1. trigonal InGaAs<sub>2</sub> (indium gallium arsenide) in P3m1: PET-OMat-S (machine-learned potential) E<sub>f</sub> -0.25 eV per atom
2. HgCdSeTe in R3m: PBE+D3 E<sub>f</sub> -0.21 eV per atom
3. NbCo2Ti in P4/mmm: DFT-PBE E<sub>f</sub> -0.24 eV per atom
4. trigonal Ga<sub>2</sub>NP in P3m1: DFT (LDA) E<sub>f</sub> -0.34 eV per atom
5. cubic PbZrO<sub>3</sub>: DFT-PBE E<sub>f</sub> -2.41 eV per atom
6. tetragonal CaAl<sub>2</sub>TiO<sub>6</sub> (calcium aluminum titanium oxide) in P4/mmm: MACE-MPA-0 (machine-learned potential) E<sub>f</sub> -2.74 eV per atom
7. cubic Sb<sub>2</sub>PAs in P2<sub>1</sub>3: PET-OMAD-S (machine-learned potential) E<sub>f</sub> 0.30 eV per atom
8. monoclinic Co<sub>3</sub>Bi<sub>2</sub>S<sub>2</sub> (cobalt bismuth sulfide) in C2/m: DFT-PBE E<sub>f</sub> -0.24 eV per atom
9. Mg2Sb2O7 in C2/m: DFT-PBEsol E<sub>f</sub> -1.89 eV per atom
10. monoclinic SiPSe<sub>3</sub> in P2<sub>1</sub>/c: vdW-DF2 (remark: doubtful: it relaxed to a cell whose proportions differ from the given one's by over 8%) E<sub>f</sub> -0.02 eV per atom
11. alpha-SnSe in Pnma: rev-vdW-DF2 E<sub>f</sub> -0.47 eV per atom; vs measured: formation enthalpy = -88.7 kJ/mol (298.15 K)
12. Sn<sub>2</sub>SiTe<sub>4</sub>Se<sub>2</sub>, two-dimensional structure: MACE-MPA-0 (machine-learned potential) E<sub>f</sub> -0.15 eV per atom
13. wurtzite InN in P6<sub>3</sub>mc: DFT-PBE E<sub>f</sub> -0.03 eV per atom; vs measured: formation enthalpy = -4.6 kcal/mol, or -0.0997 eV/atom (wurtzite, 298 K)
14. orthorhombic HfSi (hafnium silicide) in Cmmm, Cmmm symmetry prior to relaxation: MS2 (remark: doubtful: it includes the strain energy of another functional's geometry) E<sub>f</sub> -0.38 eV per atom; vs measured: HfSi (Pnma): formation enthalpy = -34 kcal/mol (298 K, listed as formation energy)
15. cubic CaSrSn<sub>2</sub>Se<sub>6</sub> (calcium strontium tin selenide) in Fm-3m: DFT-r2SCAN E<sub>f</sub> -0.75 eV per atom
16. hexagonal Si<sub>3</sub>P<sub>4</sub> in P6<sub>3</sub>/m: DFT-PBE E<sub>f</sub> 0.07 eV per atom
17. orthorhombic Ag<sub>2</sub>Te (silver telluride) in Cmce: DFT-r2SCAN E<sub>f</sub> -0.05 eV per atom; vs measured: Ag2Te (monoclinic, P21/c): formation enthalpy = -36 kJ/mol, or -0.124 eV/atom (298 K)
18. orthorhombic Pb<sub>2</sub>Hg<sub>3</sub>SeTe<sub>4</sub> in Imm2: DFT-PBEsol E<sub>f</sub> -0.14 eV per atom
19. Sn2GeSi in Pmm2: DFT-PBEsol E<sub>f</sub> 0.11 eV per atom
20. rhombohedral BaTiPCl in R3m: PET-OMat-S (machine-learned potential) E<sub>f</sub> -1.19 eV per atom
21. rhombohedral In<sub>4</sub>Ga<sub>3</sub>As<sub>7</sub> (indium gallium arsenide) in R3m, R3m atomic arrangement with 29% mixed pairs: WC (remark: doubtful: it includes the strain energy of another functional's geometry) E<sub>f</sub> -0.23 eV per atom
22. tetragonal intermetallic CoCuAl<sub>4</sub> in P4/mmm: TPSS (remark: doubtful: it includes the strain energy of another functional's geometry) E<sub>f</sub> -0.17 eV per atom
23. AgAlO2 in P4/mmm: r²SCAN+D3(BJ) E<sub>f</sub> -1.54 eV per atom
24. AlGaAs2 in F-43m: PET-OMat-S (machine-learned potential) E<sub>f</sub> -0.41 eV per atom
25. Na2SnPbI6 in P4/mmm: DFT-PBE (remark: doubtful: it includes the strain energy of another functional's geometry) E<sub>f</sub> -0.78 eV per atom
26. Ca3BN2Br3 in R32: DFT-r2SCAN E<sub>f</sub> -1.93 eV per atom
27. rhombohedral SrAl<sub>2</sub>B<sub>2</sub>O<sub>7</sub> in R32: DFT-PBEsol E<sub>f</sub> -2.91 eV per atom
28. tetragonal Ge<sub>5</sub>As<sub>3</sub> in P4/mmm, P4/mmm atomic arrangement with 58% mixed pairs: DFT-PBE E<sub>f</sub> 0.16 eV per atom
29. hexagonal intermetallic AgCu<sub>4</sub>In in P-6m2: TPSS (remark: doubtful: it includes the strain energy of another functional's geometry) E<sub>f</sub> 0.13 eV per atom
30. hexagonal intermetallic CoAg<sub>2</sub>Cu in P-6m2: DFT-PBE E<sub>f</sub> 0.29 eV per atom
31. monoclinic intermetallic Ti<sub>2</sub>CoCu in Pm: PET-OMat-S (machine-learned potential) E<sub>f</sub> -0.22 eV per atom
32. rhombohedral Zr<sub>2</sub>CO in R-3m: DFT-PBEsol E<sub>f</sub> -1.91 eV per atom